Calculated properties

| crystal | functional | remark | result |
|---|---|---|---|
| amorphous tantalum tungsten titanium oxide (Ta$_{0.72}$W$_{0.2}$Ti$_{0.08}$O$_{2.56}$) | r2SCAN+rVV10 | a learned potential made the glass | material density 6.880 g/cm^3; Young's modulus (Y) 83.3 GPa; average cation coordination number 5.51; mean bond length ⟨d⟩ 1.928 Å; energy of formation ΔE$_f$ -2.86 eV/atom |
| amorphous Se-Ge-Te (31 at.% Ge and 21 at.% Te, balance Se) | r2SCAN+rVV10 | a learned potential made the glass | material density 4.538 g/cm^3; Young's modulus (Y) 16.2 GPa; average CN 2.61; mean bond length ⟨d⟩ 2.456 Å; energy of formation ΔE$_f$ -0.123 eV/atom |
| amorphous Si$_{27.8}$Al$_{11.4}$O$_{37.1}$N$_{23.7}$ | DFT-r2SCAN | a learned potential made the glass | DC dielectric constant 6.80 |
| amorphous N-Si-O (42 at.% Si and 8 at.% O, balance N, 2.878 g/cm3) | r2SCAN+rVV10 | a learned potential made the glass | Young's modulus (Y) 235 GPa; mean bond length ⟨d⟩ 1.750 Å; energy of formation ΔE$_f$ -1.27 eV/atom; mean normal stress (positive in compression) -7.0 GPa |
| amorphous Hf$_{28}$Si$_{9.8}$O$_{35.5}$N$_{26.7}$ | DFT-r2SCAN | a learned potential made the glass | DC dielectric constant 18.4 |
| amorphous Se-Ge-Te-Sb (31 at.% Ge, 15.1 at.% Te and 11 at.% Sb, balance Se) | DFT-HSE06 | a learned potential made the glass | calculated bandgap without tail states 1.76 eV |
| amorphous As-Te-Sb-Se (27.5 at.% Te, 18 at.% Sb and 13.5 at.% Se, balance As) | r2SCAN+D3 | a learned potential made the glass | per-atom formation energy 0.0414 eV/atom |
| amorphous Ge-As-Se-Te (18 at.% As, 16 at.% Se and 16 at.% Te, balance Ge) | r2SCAN with HSE06's shift | a learned potential made the glass | index of refraction at 1550 nm 4.492 |
| amorphous zinc silicon tin indium oxide (Zn$_{0.58}$Si$_{0.2}$Sn$_{0.12}$In$_{0.1}$O$_{1.37}$) | DFT-r2SCAN | a learned potential made the glass | DC dielectric constant 11.7 |
| amorphous Si84Zn16 oxide | r2SCAN+rVV10 | a learned potential made the glass | material density 2.566 g/cm^3; Young's modulus (Y) 68.5 GPa; average cation coordination number 3.95; mean bond length ⟨d⟩ 1.669 Å; energy of formation ΔE$_f$ -2.79 eV/atom |
| amorphous silicon boron germanium aluminum oxide (Si$_{0.53}$B$_{0.25}$Ge$_{0.16}$Al$_{0.06}$O$_{1.845}$) | r2SCAN+rVV10 | a learned potential made the glass | material density 2.392 g/cm^3; Young's modulus (Y) 51.9 GPa; average cation coordination number 3.75; mean bond length ⟨d⟩ 1.598 Å; energy of formation ΔE$_f$ -2.65 eV/atom |
| amorphous tantalum hafnium lanthanum oxide (Ta$_{0.64}$Hf$_{0.29}$La$_{0.07}$O$_{2.285}$) | r2SCAN+rVV10 | a learned potential made the glass | material density 8.026 g/cm^3; Young's modulus (Y) 107 GPa; average cation coordination number 6.06; mean bond length ⟨d⟩ 2.060 Å; energy of formation ΔE$_f$ -3.27 eV/atom |
| amorphous (Ti$_{0.75}$Si$_{0.25}$)O$_2$ | r2SCAN+rVV10 | a learned potential made the glass | material density 3.358 g/cm^3; Young's modulus (Y) 96.3 GPa; average cation coordination number 5.00; mean bond length ⟨d⟩ 1.849 Å; energy of formation ΔE$_f$ -3.18 eV/atom |
| amorphous Si-Ba-O (cation ratio Si:Ba = 84:16) | DFT-r2SCAN | a learned potential made the glass | DC dielectric constant 5.79 |
| amorphous Te-In-Ge (15 at.% In and 13 at.% Ge, balance Te) | r2SCAN with HSE06's shift | a learned potential made the glass | index of refraction at 1550 nm 4.442 |
| amorphous Al59Sr22Si19 oxide | r2SCAN with HSE06's shift | a learned potential made the glass | calculated optical band gap (Tauc) 5.69 eV; index of refraction at 633 nm 1.624 |